Calculated properties

HSE06 gives Bi2O2(C4O4) (C2/m) an ε_inf of 4.19, an index of refraction of 2.05, a refractive index anisotropy (Δn) of 0.319, a reflectivity below the band gap of 0.118 and an electronic polarizability αe of 20.0 Å³ per formula unit.

r2SCAN gives zirconium oxide (ZrO2) (Pnma) an ε_inf of 4.75, an ε_ion of 13.2, an index of refraction of 2.18, a refractive index anisotropy (Δn) of 0.108, a reflectivity below the band gap of 0.138 and an electronic polarizability αe of 4.70 Å³ per formula unit. As measured, ZrO2 (baddeleyite, P21/c) has a size of the birefringence of 0.07 (single crystal, at 589 nm). As measured, ZrO2 (phase not stated) has an electronic permittivity of 4.8 (from refractive index squared) and a refractive index of 2.19 (average index).

r2SCAN predicts that BaHfO8P2 (C2/m) has an ε_inf of 2.83, an ε_ion of 9.51, an index of refraction of 1.68, a refractive index anisotropy (Δn) of 0.022, a reflectivity below the band gap of 0.065 and an electronic polarizability αe of 16.2 Å³ per formula unit.

HSE06 predicts that Na4O5Te (P-1) has an ε_inf of 2.77, an index of refraction of 1.67, a refractive index anisotropy (Δn) of 0.076, a reflectivity below the band gap of 0.062 and an electronic polarizability αe of 10.8 Å³ per formula unit.

r2SCAN gives LiGeTaO5 (P21/c) an ε_inf of 3.65, an ε_ion of 14.3, an index of refraction of 1.91, a refractive index anisotropy (Δn) of 0.108, a reflectivity below the band gap of 0.098 and an electronic polarizability αe of 11.2 Å³ per formula unit.

r2SCAN+U and HSE06 gives Al2Co3O12Si3 (Ia-3d) an ε_inf of 3.39, an ε_ion of 13.9, an index of refraction of 1.84, a refractive index anisotropy (Δn) of 0.000, a reflectivity below the band gap of 0.088 and an electronic polarizability αe of 19.9 Å³ per formula unit.

r2SCAN predicts that Ge2O12STa2 (Cc) has an ε_inf of 3.06, an ε_ion of 6.62, an index of refraction of 1.75, a refractive index anisotropy (Δn) of 0.042, a reflectivity below the band gap of 0.074 and an electronic polarizability αe of 25.7 Å³ per formula unit.

HSE06 predicts that FeSi4As4 (P1) has an ε_inf of 14.3, an index of refraction of 3.78, a refractive index anisotropy (Δn) of 0.195, a reflectivity below the band gap of 0.338 and an electronic polarizability αe of 31.4 Å³ per formula unit.